Calculated properties

Q: What does PBE give for cubic Mg$_3$Y$_2$As$_4$ in P-43m (-0.75% (001) biaxial strain)?
A: The volumetric mass density is 3.489 g cm⁻³, the average nearest-neighbor distance is 2.741 angstrom, the shortest bond length from Y to its first coordination sphere is 2.718 angstrom, the maximum first-shell bond length around yttrium is 2.824 angstrom and the strain along the (001) plane normal is 0.663 %.